First-principles data

amorphous InGaZnO4 (a-InGaZnO4), O atom (bonded to 2 In and 2 Zn; 3.12 Å from the defect) at an O vacancy holding two H (charge +2; as one H on metal and a hydroxyl; the missing O was bonded to 3 In and 1 Zn; nearest metals In at 2.0 Å, In at 2.3 Å, In at 2.4 Å, Zn at 2.4 Å and Zn at 3.0 Å) by LAK on r2SCAN geometries (remark: such values missed their lab check; a learned potential made the glass) -> ¹⁷O C_Q 3.74 MHz